First-principles data

## amorphous InGaZnO4 with 6.9 OH per nm², band of the Zn-O stretch of O bonded to two Ga and two Zn (mixed with the Zn-C stretch of CH2 bonded to C and Zn; one mode per cell) at the reacting site before the step O-H* + O-ZnEt* → (O)2Zn* + C2H6 (earlier: ZnEt2 binds at O-H and loses Et as C2H6), 1.2 nm² cell
DFT-PBEsol results
remark: not checked against measurements; one small patch, and a learned potential made the glass; rough, from few k-points
IR intensity per cell summed over both in-plane directions: 89 km/mol

## Si(100)-(2×1), with one H on each dimer atom, band of the symmetric B-Cl stretch of Cl bonded to B (mixed with the Si-B stretch of B bonded to two Cl and Si; the higher in wavenumber of 2 such; one mode per cell) at the reacting site after the step Si-H* + BCl3 → Si-BCl2* + HCl, 1.2 nm² cell
rev-vdW-DF2 results
remark: not checked against measurements; the product may have lower forms
surface-normal component of the infrared intensity per cell: 42 km/mol

## α-cristobalite SiO₂(101) surface with 4.9 single silanol groups per nm², band of the bend of OH bonded to Hf and Si (the lower in wavenumber of 2 such; one mode per cell) at the reacting site after the step Ta-O-H* + HfCl4 → Ta-O-HfCl3* + HCl (earlier: TaCl5 binds at O-H and loses Cl as HCl, then H2O replaces the grafted group's Cl with OH, releasing HCl (four times)), 1.6 nm² cell
DFT-PBEsol results
remark: not checked against measurements; the product may have lower forms; less sure, as it couples to atoms that were held; rough, from few k-points
IR intensity per cell summed over both in-plane directions: 14 km/mol

## (110) surface of GaAs with one OH group bonded to each outermost gallium and one hydrogen atom to each outermost arsenic, band of the bend of OH bonded to Ga (mixed with the rock of CH3 bonded to Si; the lower in wavenumber of 2 such; 2 modes per cell) at the reacting site after the step O-H* + SiMe3(NMe2) → O-SiMe3* + HNMe2, 1.4 nm² cell
rev-vdW-DF2 results
remark: not checked against measurements; the product may have lower forms
surface-normal component of the infrared intensity per cell: 6.6 km/mol

## amorphous Si₃N₄ surface terminated with 4.3 NH₂ and 4.3 NH groups per nm², band of the bend of NH bonded to Hf and Si (one mode per cell) at the reacting site after the step N-H* + Hf(NMe2)4 → N-Hf(NMe2)3* + HNMe2, 1.2 nm² cell
rev-vdW-DF2 results
remark: not checked against measurements; one small patch, and a learned potential made the glass; the product may have lower forms
surface-normal component of the infrared intensity per cell: 26 km/mol

## Ru(0001) with 0.25 ML of O in hcp hollows, (2×2), band of the symmetric Ti-O stretch of O bonded to three Ru and Ti (mixed with the Ru-O stretch of O bonded to three Ru and Ti; one mode per cell) at the reacting site after the step TiCl4 → TiCl3* + Cl*, 1.0 nm² cell
r²SCAN+rVV10 results
remark: not checked against measurements; the product may have lower forms
surface-normal component of the infrared intensity per cell: 70 km/mol

## bare (111)-oriented Ir, band of the in-plane vibration of H bonded to three Ir (the lower in wavenumber of 2 such; one mode per cell) at the reacting site before the step NMe2* + H* → HNMe2 (earlier: HNMe2 dissociates at a bond to H), 1.0 nm² cell
r²SCAN+rVV10 results
remark: not checked against measurements
surface-normal component of the infrared intensity per cell: 0.0 km/mol

## Ge(100)-2×1 saturated with one OH and one H per dimer (OH groups aligned on one side of the row), band of the bend of OH bonded to Ge (the lower in wavenumber of 2 such; one mode per cell) at the reacting site after the step O-H* + HfCl4 → O-HfCl3* + HCl, 1.3 nm² cell
r²SCAN+rVV10 results
remark: not checked against measurements; the product may have lower forms
surface-normal component of the infrared intensity per cell: 15 km/mol

## hydroxylated α-Al₂O₃(0001) surface with 15.3 bridging OH groups per nm², band of the O-H stretch of hydrogen-bonded OH bonded to two Al (the lower in wavenumber of 2 such; one mode per cell) at the reacting site before the step O-SiMe3* + Al2Me6 → O-Al2Me5* + SiMe4 (earlier: SiMe3(NMe2) binds at O-H and loses NMe2 as HNMe2), 1.4 nm² cell
rev-vdW-DF2 results
remark: not checked against measurements
surface-normal component of the infrared intensity per cell: 0.0 km/mol

## adsorbate-free TiN(100), band of the Mo-O stretch of O bonded to Mo and Ti (mixed with the Ti-O stretch of O bonded to Mo and Ti; the lower in wavenumber of 2 such; one mode per cell) at the reacting site after the step MoO2Cl2 → MoO2Cl* + Cl*, 1.2 nm² cell
DFT-PBEsol results
remark: not checked against measurements; the product may have lower forms
surface-normal component of the infrared intensity per cell: 9.4 km/mol

## bare (110)-oriented Mo, band of the bend of OH bonded to three Mo (the lower in wavenumber of 2 such; one mode per cell) at the reacting site after the step H2O → OH* + H* (H2O dissociates at a bond to H), 1.1 nm² cell
rev-vdW-DF2 results
remark: not checked against measurements; the product may have lower forms
surface-normal component of the infrared intensity per cell: 0.6 km/mol

## hydroxylated monoclinic HfO2(001), with 7.6 bridging OH per nm², band of the O-H stretch of OH bonded to two Hf and Mo (one mode per cell) at the reacting site after the step O-H* + MoO2Cl2 → O-MoO2Cl* + HCl, 1.1 nm² cell
DFT-PBEsol results
remark: not checked against measurements; the product may have lower forms; rough, from few k-points
IR intensity per cell summed over both in-plane directions: 170 km/mol

## Si0.5Ge0.5(100)-(2×1), with one H on each dimer atom, band of the bend of SiH bonded to three Ge (2 modes per cell) at the reacting site after the step Si-H* + Hf(NMe2)4 → Si-Hf(NMe2)3* + HNMe2, 1.2 nm² cell
rev-vdW-DF2 results
remark: not checked against measurements; one random arrangement of the alloy; the product may have lower forms
surface-normal component of the infrared intensity per cell: 0.4 km/mol

## clean Si₀.₂₅Ge₀.₇₅(001)(2×1), band of the bend of SiH bonded to two Ge and Si (2 modes per cell) at the reacting site after the step SiH3CH3(g) → SiH2CH3* + H* (at the two atoms of one dimer (bare Si and bare Si)), 2.5 nm² cell
r²SCAN+rVV10 results
remark: not checked against measurements; the product may have lower forms
surface-normal component of the infrared intensity per cell: 0.4 km/mol

## hydroxylated hexagonal La₂O₃(0001) at a coverage of 10.0 OH per nm², band of the O-H stretch of hydrogen-bonded OH bonded to three La (one mode per cell) at the reacting site after the step O-H* + MoO2Cl2 → O-MoO2Cl* + HCl, 1.2 nm² cell
DFT-PBEsol results
remark: not checked against measurements; one of several forms of this termination; the product may have lower forms
surface-normal component of the infrared intensity per cell: 24 km/mol

## (10-10) surface of AlN with one OH group bonded to each outermost aluminum and one hydrogen atom to each outermost nitrogen, band of the O-H stretch of hydrogen-bonded OH bonded to Al (one mode per cell) at the reacting site after the step O-H* + SiMe3(NMe2) → O-SiMe3* + HNMe2, 0.9 nm² cell
DFT-PBEsol results
remark: not checked against measurements; the product may have lower forms
surface-normal component of the infrared intensity per cell: 3.2 km/mol